Computed values

Crystal & Space group & Theory & Remark & ΔE$_{f}$ [eV per atom] \\
\hline
Ag$_{3}$Pt & Pm-3m & PET-OMat-S (machine-learned potential) & - & -0.01 \\
In9Ga3Se6TeS5 & P31m & PBE+D3 & doubtful: it includes the strain energy of another functional's geometry & -0.55 \\